Simulation summary

BEEF-vdW predicts that P on the O site (P_O) (site 2 of 3) in KLaTi2O6 (space group Imm2) (1 out of 24) has a net spin moment of the cell of 1 μB and a largest spin moment on one atom of 0.357 μB. PBEsol+D3 predicts that a neutral Na antisite on the Sn site (Na_Sn) (6-fold site) in KNaSn2Cl6 (space group R3) (30-atom supercell) has a net spin moment of the cell of 0.985 μB and a largest spin moment on one atom of 0.232 μB. r²SCAN+rVV10 predicts that Ge on the B site (Ge_B) (site 2 of 2) in SrB4O7 (space group Pmn2_1) (1 out of 16) (remark: doubtful: the cell isn't fully relaxed) has a net spin moment of the cell of 1 μB and a largest spin moment on one atom of 0.171 μB. r2SCAN meta-GGA predicts that Ba on the Sc site (Ba_Sc) in wolframite-type ScNbO4 (space group P2/c) (1 out of 4) has a net spin moment of the cell of 1 μB and a largest spin moment on one atom of 0.452 μB. HSE06 hybrid DFT gives a neutral vacancy on the Mn sublattice (V_Mn) (site 2 of 3) in Mn3Se4Te2 (space group P3m1) (36-atom supercell) (remark: doubtful: the k-mesh, or the interpolation on it, may be too coarse) a net spin moment of the cell of 30.1 μB. DFT (PBEsol) predicts that Mn on the vanadium site (Mn_V) in VOF2 (space group Pnn2) (1 out of 8) has a net spin moment of the cell of 10 μB and a largest spin moment on one atom of 3.441 μB. r²SCAN+rVV10 predicts that As substituting for Ge in HfGeO4 (space group I41/a) (25% As) has a net spin moment of the cell of 1 μB and a largest spin moment on one atom of 0.187 μB. r2SCAN meta-GGA gives a neutral vacancy on the Mn sublattice (v_Mn) in V3MnGa2C2 (space group P3m1) (32-atom supercell) (remark: doubtful) a net spin moment of the cell of 7.998 μB.